DFT results

We ran PBE0-D3(BJ) on the gas-phase reaction InBr3(AsH3) → InBr3 + AsH3 and found that its r(In-As), leaving ligand, reactant geometry is 2.810 Å, its total Wiberg-Mayer bond order to the leaving ligand is 0.47, its relaxed force constant (1/compliance constant) of the scissile bond is 45 N/m, its QTAIM charge of the leaving ligand in the reactant is 0.18 e and its ΔE_elec for dissociation into unrelaxed fragments is 79 kJ mol⁻¹.